Computed values

hexagonal tungsten carbide, In_{W}, 1-in-18 replacement | vdW-DF-cx | density of states within about 0.4 eV of the Fermi level 0.239 states/eV per atom